Computed values

With hybrid DFT (HSE06), we obtain for RhPt4Cu7 (P-3m1) a mean density of states in a window of roughly ±0.4 eV centred on E<sub>F</sub> of 0.370 states/eV per atom. With GAM, we obtain for the point defect Vac<sub>Se</sub>[0] in rhombohedral Ni<sub>3</sub>InSnSe<sub>2</sub> (R-3m) (28-atom cell) a mean density of states in a window of roughly ±0.4 eV centred on E<sub>F</sub> of 0.604 states/eV per atom. With PBEsol+SOC, we obtain for the point defect Zr<sub>U</sub> (next to 2 Fe and 12 Si) in monoclinic U<sub>3</sub>Fe<sub>2</sub>Si<sub>7</sub> (P2/m) (1 in 6) (remark: doubtful) a mean density of states in a window of roughly ±0.4 eV centred on E<sub>F</sub> of 1.190 states/eV per atom, a M<sub>tot</sub> per cell of 3.939 Bohr magnetons, a largest local magnetic moment (spin contribution) of 1.006 Bohr magnetons and a magnitude of the largest atomic orbital magnetic moment of 1.395 Bohr magnetons. Calculations on the point defect Pd<sub>Ru</sub> (site 2 of 3) in tetragonal Ru<sub>5</sub>NiAl<sub>6</sub> (P4/mmm) (1 in 20) with r2SCAN+rVV10+SOC yield a mean density of states in a window of roughly ±0.4 eV centred on E<sub>F</sub> of 0.570 states/eV per atom. Calculations on a neutral Zn vacancy in Mg4Zn3 (P6/mmm) (42-atom cell) with HISS yield a mean density of states in a window of roughly ±0.4 eV centred on E<sub>F</sub> of 0.277 states/eV per atom. With DFT (r2SCAN), we obtain for hexagonal HfCo<sub>2</sub>Ga (P6<sub>3</sub>/mmc) a mean density of states in a window of roughly ±0.4 eV centred on E<sub>F</sub> of 1.117 states/eV per atom. With vdW-DF-cx, we obtain for the point defect Ge<sub>Al</sub> (next to 4 Al, 4 Nb and 4 Ti) in tetragonal Ti<sub>3</sub>NbMoAl<sub>3</sub> (P4mm) (1 in 12) a mean density of states in a window of roughly ±0.4 eV centred on E<sub>F</sub> of 0.914 states/eV per atom. With rVV10, we obtain for the point defect In<sub>Pt</sub>[0] (next to 6 In and 2 Pt) in rhombohedral Pt<sub>3</sub>In<sub>4</sub> (R-3m) (28-atom cell) a mean density of states in a window of roughly ±0.4 eV centred on E<sub>F</sub> of 0.417 states/eV per atom.